Computed values

According to GGA-PBEsol, B3-type AlN with cation-site occupancies of 4.17% Zn and 4.17% Sn (stress-free, Al44Zn2Sn2N48 SQS supercell, one configuration) (remark: not checked against measurements) has an a lattice parameter of 4.407 Å.
At the rev-vdW-DF2 level, Pt_5 cluster on β-Si3N4(10-10) with 4.5 NH2 and 4.5 NH groups per nm² (lowest-energy isomer identified, without surface reaction) (remark: the same calculation in r2SCAN+rVV10 missed its lab check; may include a change of the surface itself; a lower flat form between the capping groups may have been missed; the flat form isn't level) shows a ΔE per atom relative to bulk metal of 1.71 eV and an energy to split into supported clusters of 3 and 2 atoms of 2.41 eV.
At the PBEsol on HSE06 geometries level, the Zr-Mg pair (Zr_Al–Mg_Al) in wurtzite AlN (charge -1, spin 1/2, about Cs symmetry, nucleus: Al with 4 N at 1.87 to 1.88 Å, 2.96 Å from the atom with the most spin, mean of 2 alike) (remark: the isotropic part lacks core polarization) shows a ²⁷Al Fermi contact coupling A_iso of 17.2 MHz and a b(²⁷Al) = (A_∥ − A_iso)/2 of 0.60 MHz.
According to RPBE//rev-vdW-DF2, the Langmuir–Hinshelwood step H2* + Cl* → HCl* + H* on the (211) surface of Rh precovered with 5.6 Cl per nm² (supercell area of 1.07 nm²) (remark: not checked against measurements) has a reaction energy with each species adsorbed separately of -0.11 eV.
At the r2SCAN+rVV10 level, an O atom (bonded to C; 3.0 Å above the adsorbate-free surface's top heavy atom; one of 3 alike) of intact adsorbed Mo(CO)6 on HfO2(001) (monoclinic, clean surface) (adsorbed at a surface density of 0.95 × 10¹⁴ per cm²) (remark: the surface is metastable, as it has a lower form; a bond of the surface opens) shows an O-C bond distance of 1.14 Å.
According to GGA-PBEsol, tetragonal (P42/nmc) Hf0.5Zr0.5O2 with Mg on 6.25% of the cation sites and Nb on 12.5% of the cation sites (stress-free, one quasi-random Hf13Zr13Nb4Mg2O64 cell) (remark: the same calculation in r2SCAN+rVV10 missed its lab check; the tetragonal cell is distorted, and is tetragonal only on average) has an orientationally averaged static dielectric constant, clamped cell of 44.7, a lowest principal low-frequency permittivity at constant strain, electronic plus ionic of 20.5, an intermediate principal component of the static permittivity tensor (clamped) of 49.0 and a largest principal static dielectric constant at fixed strain of 64.7.
At the r2SCAN+rVV10 level, the Zn_5 cluster on Ru(0001) with a 1/4 ML (2×2) O overlayer in hcp hollow sites (lowest-energy isomer identified, without surface reaction) (remark: this method missed its lab check; a larger cell may hold a lower, longer shape; rests on an intact structure that is metastable against reacting with the surface; the slab's magnetism may be an artefact) shows a −E_form per atom of the adsorbed cluster, relative to isolated adatoms (positive = stable) of 0.25 eV, a detachment energy of one atom to an isolated adatom of 0.36 eV, a ΔE per atom relative to bulk metal of -0.05 eV, a binding energy per atom relative to free atoms (positive = bound) of 1.74 eV and an energy to split into supported clusters of 3 and 2 atoms of 0.43 eV.
According to r2SCAN+rVV10, the reaction O-Al(iBu)2* + H2O → O-Al(iBu)(OH)* + isobutane (co-reactant's ligand exchange; following O-H* + Al(iBu)3 → O-Al(iBu)2* + isobutane; the grafted Al is bonded to one O and one OH of the surface) on α-cristobalite SiO2(101) surface with 4.9 single silanol groups/nm² (cell area 1.63 nm²) has a d(Al–O) of the new bond in the product of 1.70 Å and a d(H–O) of the new bond in the product of 0.99 Å.